First-principles data

[scalar-relativistic r²SCAN] isolated system of one neutral boron atom and one neutral osmium atom, lowest electronic state found, the interaction energy over the bare nuclei's repulsion (remark: not checked against measurements): Coulomb screening function at an internuclear distance of 0.2 Å = 0.221, Coulomb screening function at an internuclear distance of 0.25 Å = 0.169, Coulomb screening function at an internuclear distance of 0.3 Å = 0.132, Coulomb screening function at an internuclear distance of 0.35 Å = 0.105, Coulomb screening function at an internuclear distance of 0.4 Å = 0.0831, Coulomb screening function at an internuclear distance of 0.45 Å = 0.0665
[PBEsol + Kubo-Greenwood] cubic nickel monoaluminide (space group Pm-3m), randomly located carbon interstitial defects (C_i), 11.8 per 100 lattice sites, begun on the site that a DFT search chose, atoms at rest, averaged over directions (remark: not checked against measurements; the interstitials may not be on their most stable site; another site could change it twofold or more; many interstitials left their starting site; the lattice partly rebuilt itself on relaxing; a cell changed shape, which a film might not allow; not fully relaxed): residual (zero-temperature) resistivity = 135 μΩ·cm, specific residual resistivity of the defects ρ0/c = 11 μΩ cm per % of sites
[r²SCAN+rVV10] NiCl2(10-14), reaction Ni* + 2 Cl* + 2 CF3COOH(g) → Ni vacancy + Ni(CF3COO)2(g) + 2 HCl(g) at a top Ni atom (originally bonded to 5 Cl), 1.44 nm² cell (remark: this method missed its lab check on which materials etch; another spin state is close in energy): overall reaction energy, normalized per atom removed = 3.77 eV
[r²SCAN with semicore states] amorphous In-Ga-O with In:Ga = 3:1, O atom (bonded to 2 In and 2 Ga at 1.85 to 2.38 Å), defect-free, quenched sample 4 (remark: such values missed their lab check; a learned potential made the glass): ¹⁷O quadrupole coupling C_Q (eQV_zz/h) = 3.08 MHz
[r²SCAN-D4//ωB97X-D3(BJ)] gas-phase ion-pair formation e⁻ + nBu → CH3CH2CH2CH⁺ (rearranged) + H⁻ + e⁻, parent molecule: butyl radical (remark: not checked against measurements): 0 K thermochemical threshold energy = 10.05 eV
[DD-r²SCAN] α-quartz SiO2 (space group P3221), interstitial C, net spin 0 μB at charge 0 and 1 μB at charge -1 (remark: one vibration describes it poorly; such values missed their lab check): HR factor, q = 0, starting at the q = -1 geometry = 90, effective vibrational quantum ħΩ at charge 0 along the generalized coordinate Q between charge states 0 and -1 = 24 meV, HR factor, q = -1, starting at the q = 0 geometry = 41, effective vibrational quantum ħΩ at charge -1 along the generalized coordinate Q between charge states 0 and -1 = 36 meV, FWHM at 0 K of the luminescence from electron capture by a centre of charge 0 = 0.54 eV, emission bandwidth at 0 K for hole capture by a center of charge -1 = 0.63 eV
[TASK on r²SCAN geometries] β-Ga2O3:Y (C2/m) with [Y] = 1.6×10²¹ cm⁻³ (4.17% of the Ga sites), periodic array of neutral dopants, site beside 6 O, at the undoped r2SCAN lattice, site symmetry m, no spin-orbit coupling (remark: not checked against measurements): number of delocalized host-band carriers per dopant atom = 0.00
[r²SCAN] Cl substituting for Al at the coincidence interface of NiAl(110) with Ta-terminated WC-type TaN(0001), most stable site, one solute atom per 1.51 nm², matched at 13:20 surface cells, rotated by 16.1°, TaN strained by 1.5% and -0.6% (remark: an idealized interface, with no sites tried inside the TaN): shortest Cl-Ni distance from the solute = 2.13 Å, shortest Cl-Ta distance from the solute = 2.36 Å, shortest Cl-Al distance from the solute = 2.87 Å, QTAIM charge of the Cl solute = -0.83 e, atomic volume of the Cl solute (Voronoi) = 14.8 Å3
[HSE06 ΔSCF] Al2O3/Al0.25Ga0.75N(0001) interface, Al atom (bonded to 3 N at 1.81 to 1.82 Å; 2.4 Å from the defect's centre; 5.9 Å into the Al0.25Ga0.75N from the interface at the Ga face (0001) of Al0.25Ga0.75N) at an N vacancy (charge +3; 6.1 Å into the Al0.25Ga0.75N from the interface at the N face (000-1) of Al0.25Ga0.75N) in a stack (remark: atoms' shifts narrowly missed their lab check; one small model of the interface; the glass has partly ordered; the frozen core made Al's shifts 12% off in test molecules): change in the same atom's Al 2p binding energy on introducing the defect = 1.94 eV
[PBE0-D3(BJ) on r²SCAN+rVV10 geometries] vitreous Al2O3, one Ar atom (remark: not checked against measurements; a learned potential made the glass; in some cells the gas only turns or shifts at the saddle, or a lower path may be missing): median permeation activation energy EP (5 cells, maximum along the most favorable pathway through the glass, measured from the free gas) = 4.92 eV
[HSE06 on r²SCAN geometries] amorphous In-Zn-O with In:Zn = 1:5, Zn atom (neighbours O at 1.92, 1.93, 1.96 and 1.97 Å; nearest metal Zn at 2.79 Å; 3.03 Å from the defect) at interstitial H (charge 0; as H on metal; nearest metals Zn at 1.7 Å, Zn at 1.8 Å, Zn at 2.1 Å, Zn at 3.0 Å and Zn at 3.1 Å) (remark: a learned potential made the glass; the structure isn't a minimum in HSE06; this form is never the stable one in HSE06): l = 0 component of the spin population in the atom's PAW augmentation sphere = -0.002 electrons, atomic p spin population (PAW sphere) = -0.003 electrons, d-projected spin population within the atomic PAW sphere = 0.008 electrons
[r²SCAN] ZnInGaO4 (space group R3m), Y on Ga's site, ordered model, neutral: minimum principal value of the onsite force-constant tensor Φii of the yttrium atom = 19.2 eV/Å², on-site force constant of Y along the intermediate principal axis = 21.9 eV/Å², maximum principal value of the onsite force-constant tensor Φii of the yttrium atom = 21.9 eV/Å²
[r²SCAN on r²SCAN+rVV10 geometries] bare monoclinic-phase HfO2 (-111) substrate, surface O atom (bonded to 2 Hf, and to Si of the adsorbate; 0.1 Å above the adsorbate-free surface's top heavy atom) beside reacted SiH4 (split into SiH3 (on O) and H (on Hf)), coverage 0.76 per nm² (remark: other products may be lower): atoms-in-molecules (AIM) charge on O in the ground state = -1.49 e, final-state partial charge on O from Bader analysis, including the charge of the core hole = -0.89 e
[PBE0-D3(BJ)/SMD//B3LYP-D4] the aqueous cleavage of the Ge-Si bond of Ge(SiH3)(OH)2-SiH3 (a cluster model of SiGe) by water (helped by ethylenediamine), 3 further explicit waters, etchant at 1 mol/L, associative path (remark: this method missed its lab check; in ωB97M-V/SMD it lies below a neighboring minimum, so is no barrier from that side): activation free energy ΔG‡ from the isolated reactants to TS1 at 25 °C (H transfer with formation of the Ge-O bond) = 35.5 kJ mol⁻¹
[a collision-limit estimate on r²SCAN-D4//PBE0-D3(BJ)] gas-phase reaction PdCl2(tmeda) → PdCl2 + tmeda, tmeda: tetramethylethylenediamine (remark: not checked against measurements; spin-orbit coupling is treated only roughly; the program warned about an electronic state): upper bound on log10(k∞/s⁻¹) at 200 °C = -13.6, upper bound on log10(k∞/s⁻¹) at 300 °C = -7.8, upper bound on log10(k∞/s⁻¹) at 400 °C = -3.7
[RPBE] Tl substituting for Au at the Σ7 (321)[-111] symmetric tilt grain boundary in fcc Au, one Tl atom per 0.32 nm² of boundary, pulled along its normal at 0 K with the lateral lattice held, 44-site bicrystal 5.1 Å across at its narrowest with boundaries 12 Å apart, strain counted from the clean bicrystal's length, tension positive (remark: not fully relaxed; a rearranged structure's, as it has already given way in part): normal stress at 12.75% strain = 2.8 GPa, normal stress at 13.5% strain = 2.7 GPa, normal stress at 15% strain = 2.9 GPa
[transition-state theory on optB88-vdW//r²SCAN+rVV10] Ru (0001), bare, reaction [CH3O3S]* + HfCp(NMe2)3 → NMe2* + [CH3O3S]Hf(C5H5)(NMe2)2* (HfCp(NMe2)3 = (cyclopentadienyl)tris(dimethylamido)hafnium) at a full inhibitor layer of methanesulfonic acid (bound by MeSO3H → CH3SO3* + ½ H2; 5.7 per nm²), less one molecule per cell,, 1.57 nm² cell, gas at 10 Pa (remark: not checked against measurements; from a constrained structure, not a true saddle; the final products' energy is unknown; with estimated vibrations): log10 of the net rate per site in s⁻¹ at 150 °C, ignoring competing reactions = -30.9, log10 of the net rate per site in s⁻¹ at 250 °C, ignoring competing reactions = -26.3, log10 of the net rate per site in s⁻¹ at 350 °C, ignoring competing reactions = -23.2
[HSE06 on r²SCAN+rVV10 geometries] polar orthorhombic (space group No. 29) ZrO2 co-substituted with Al (6.25% of cation sites) and Y (6.25% of cation sites) plus compensating O-site vacancies (3.12% of O sites), stress-free, one quasi-random Zr28Al2Y2O62 cell, uniform polarization reversal through the tetragonal structure (remark: not checked against measurements; a more distorted form of the stress-free polar phase is lower; the tetragonal structure is distorted; the reversed state isn't stable): Eb to reach the tetragonal phase = 12.9 meV per formula unit
[r²SCAN+rVV10] free-standing (-111) slab of monoclinic (P21/c) ZrO2 with 5 cation layers, with 4 H2O taken up on each face per 44 Å² cell (remark: not checked against measurements): ⟨dM–OH⟩ for surface μ_2-OH = 2.21 Å, average Bader charge per surface OH group with 2 cation neighbors = -0.70 e, mean Bader charge on H2O at the surface with no bonds to cations = -0.02 e, ⟨dM–H2O⟩ for 1-coordinate surface H2O = 2.37 Å, net Bader charge averaged over surface H2O units each bonded to 1 metal ion = 0.00 e
[B3LYP-D4/C-PCM] first transition state in the aqueous cleavage of the Si-H bond of SiH(SiH3)2-H (a cluster model of silicon) by OH⁻ with N(CH3)4⁺, 3 further explicit waters, etchant at 1 mol/L, its parts already together, associative path; at this point: Si-O forms: Si–H distance to the leaving group = 1.542 Å, magnitude of the imaginary wavenumber = 94 cm-1, d(Si–O) of the forming bond = 2.218 Å, angle θ between the incipient bond and the bond to the leaving group (LG) = 177 °
[r²SCAN on r²SCAN+rVV10 geometries] bare Al(111), Cl atom (bonded to Al, and to Al of the surface) of intact adsorbed AlMe2Cl, coverage 0.91 per nm²: atoms-in-molecules (AIM) charge on Cl in the ground state = -0.89 e, final-state partial charge on Cl from Bader analysis, including the charge of the core hole = -0.17 e, number of electrons gained by the adsorbate on core-hole formation from Bader analysis, which overestimates the charge transfer = 0.56
[PBE0-D3(BJ)//ωB97X-D3(BJ)] the gas-phase dissociative electron attachment e⁻ + TiCpCl3 → TiCpCl2⁻ + Cl (remark: not checked against measurements): 0 K thermochemical threshold energy = 2.11 eV
[r²SCAN+rVV10] HCl adsorbed on fluorinated hexagonal La2O3(0001), with 15.0 F per nm², coverage 0.83 per nm², intact (remark: one of several forms of this termination; the surface is metastable, as it has a lower form; at best metastable, as a reacted form is lower in r2SCAN+rVV10): net charge of the adsorbed species by Bader partitioning = 0.02 e, adsorption-induced change in vacuum level, ΔE_vac = -0.01 eV
[r²SCAN] amorphous In-Zn-O with In:Zn = 2:1, O atom (bonded to 3 In and 1 Zn; 2.77 Å from the defect) at interstitial H (charge +1; as a hydroxyl; nearest metals Zn at 2.7 Å, In at 2.7 Å, In at 2.9 Å, Zn at 3.0 Å and In at 3.2 Å) (remark: not checked against measurements; a learned potential made the glass; without the cell's charged background, about 0.2 eV higher per unit of positive charge; with the core hole its sign may differ): ΔEB(O 1s, initial state) with respect to the pristine-film O average = -0.21 eV, O 1s BE shift (initial state only, same atom, defective minus pristine) = -0.12 eV
[r²SCAN+rVV10] Cu(111)-supported Mn2 cluster, lowest flat-lying form: minimum Mn–Mn distance within the cluster = 2.84 Å, closest contact with a surface Cu atom = 2.50 Å, qB(cluster) = 0.96 e, cluster net spin magnetic moment from Hirshfeld analysis = 0.0 μB, E_adh, frozen free-cluster reference (positive = bound) = 4.93 eV
[HSE06] regular Si-N bond near the interface of nitrided SiO2 on 4H-SiC(11-20), 0.8 Å into the 4H-SiC from interface 1, total charge 0, reaction: among the atoms of Si-N + HF, a step that breaks F-H and forms Si-F and N-H (remark: one path at one site in one model; not checked against measurements): initial-state energy on the reaction path, measured from the bare neutral site and isolated HF = 0.18 eV, relative energy of the final state (zero: separated neutral site and HF gas molecule) = 0.67 eV
[harmonic transition-state theory on RPBE//rev-vdW-DF2] reaction MoH2(EtCp)* → MoH(EtCp)* + H* on Mo(110): log10(kf/s⁻¹) at 200 °C = 6.9, log10(kf/s⁻¹) at 300 °C = 7.9, log10(kf/s⁻¹) at 400 °C = 8.6, 300 °C reverse rate constant per site at unit coverages, log10(k/s⁻¹) = 13.1
[HSE06 on r²SCAN geometries] amorphous In-Zn-O with In:Zn = 1:3, O atom (bonded to 4 Zn; 3.29 Å from the defect) at an O vacancy holding two H (charge +2; as one H on metal and a hydroxyl; the missing O was bonded to 1 In and 3 Zn; nearest metals Zn at 1.9 Å, Zn at 1.9 Å, In at 2.4 Å, Zn at 2.5 Å and Zn at 3.0 Å) (remark: such values missed their lab check; a learned potential made the glass): ¹⁷O quadrupole coupling C_Q (eQV_zz/h) = 0.91 MHz
[LAK on r²SCAN geometries] amorphous 1:2:1 indium-gallium-zinc oxide, In atom (neighbours O at 2.03, 2.11, 2.14, 2.20 and 2.36 Å; nearest metal Ga at 3.15 Å; 2.75 Å from the defect) at an O vacancy (charge +1; the missing O was bonded to 3 In; nearest metals In at 2.0 Å, In at 2.2 Å, In at 2.8 Å, Ga at 3.3 Å and Ga at 3.9 Å) (remark: a learned potential made the glass; this form is never the stable one in HSE06): l = 0 component of the spin population in the atom's PAW augmentation sphere = 0.003 electrons, atomic p spin population (PAW sphere) = -0.001 electrons, d-projected spin population within the atomic PAW sphere = 0.000 electrons
[RPBE] rock-salt TiN (space group Fm-3m), W on Ti's site (remark: not checked against measurements): one third of the trace of the isotropic elastic dipole tensor, Tr(P)/3 (positive if the defect expands the lattice) = 1.8 eV
[ωB97M-V//ωB97X-D3(BJ)] gaseous SH, name: sulfanyl radical: EA_ad = 2.27 eV
[scalar-relativistic LDA] isolated system of two neutral molybdenum atoms, lowest electronic state found, relative to the separate atoms (remark: not checked against measurements): interatomic potential at 0.3 Å = 10503.1 eV, interatomic potential at 0.35 Å = 7137.3 eV, interatomic potential at 0.4 Å = 5064.2 eV, interatomic potential at 0.45 Å = 3548.0 eV, interatomic potential at 0.5 Å = 2551.8 eV, interatomic potential at 0.6 Å = 1432.9 eV